CuBS2 (Pna21) by r2SCAN+rVV10 → density 4.11 g/cm³, energy above competing phases -19 meV/atom, cohesive energy 4.59 eV/atom
KNbS2 (R3m) by DFT (r2SCAN) → density 4.05 g/cm³, energy above competing phases -8 meV/atom, cohesive energy 4.69 eV/atom
Ba2Pt2PbGe (P21) by DFT (r2SCAN) → density 9.00 g/cm³, energy above competing phases 2 meV/atom, cohesive energy 4.59 eV/atom, states at Fermi level 0.208 per eV per atom
Co7ZnB4 (Amm2) by r2SCAN+DMFT at 600 K with a fixed double counting (remark: with mostly assumed scattering) → paramagnet's electronic thermal conductivity at 600 K by DMFT 19.4 W/(m K)
CuSiP2 (I-42d), spin-orbit: if heavy by DFT (r2SCAN) → logarithmic mean energy of the phonons that couple in r2SCAN, with any correction for spin-orbit coupling 15.6 meV, London penetration depth without defects in r2SCAN, with any correction for spin-orbit coupling 64 nm, coherence length without defects in r2SCAN, with any correction for spin-orbit coupling 93 nm, spread of the superconducting gap over the Fermi surface in r2SCAN, with any correction for spin-orbit coupling 34 %, product of λ and the phonons' mean square energy in r2SCAN, with any correction for spin-orbit coupling 496 meV²
Ba2SrC6F5 (P3m1) by DFT (r2SCAN) → shear modulus 51 GPa, Young's modulus 132 GPa
Ba2CrOsO6 (Fm-3m) by DFT (r2SCAN) → net moment 0.00 μB per atom
B3 BeTe, temperature: 300, mass of: Be, mass: 72.0 by Boltzmann equation in r2SCAN, with Be's mass set to 72 → mean lattice thermal conductivity at 300 K by the Boltzmann equation in r2SCAN, with one element's mass changed 33.09 W/(m K), lattice thermal conductivity in its best direction at 300 K by the Boltzmann equation in r2SCAN, with one element's mass changed 33.09 W/(m K), lattice thermal conductivity in its worst direction at 300 K by the Boltzmann equation in r2SCAN, with one element's mass changed 33.09 W/(m K), ratio of the best direction's lattice thermal conductivity to the worst's at 300 K by the Boltzmann equation in r2SCAN, with one element's mass changed 1.00, mean lattice thermal conductivity with one isotope of each element at 300 K by the Boltzmann equation in r2SCAN, with one element's mass changed 35.06 W/(m K), mean width of the phonons, as a share of their frequency, at 300 K by the Boltzmann equation in r2SCAN, with one element's mass changed 0.37 %
PbSe2 (I4/mcm) by r2SCAN with spin-orbit coupling → inversion energy by r2SCAN (negative if inverted) 0.90 eV
Li5Al4 (P-3m1), (01-12) surface by DFT (r2SCAN) → surface energy 0.88 J/m²
Si7As5 (P2/m), (101) surface by DFT (r2SCAN) → work function 5.04 eV
TiPt2Zn (Fm-3m) by DFT (r2SCAN) → energy of formation -0.82 eV per atom
ScGa(BO3)2 (R-3), (10-14) face by DFT (r2SCAN) → ionization potential 7.35 eV
MoSiN4 (P-6m2) by HSE06 with spin-orbit coupling where it matters, at 300 K → density-of-states mass of the holes in HSE06 0.51 mₑ
RbKNaAlH2F4 (P42/mmc), (111) face by r2SCAN+rVV10 → surface energy 0.61 J/m²
CuTe2 (Pa-3) by DFT (LDA) → shear modulus 28 GPa, Young's modulus 75 GPa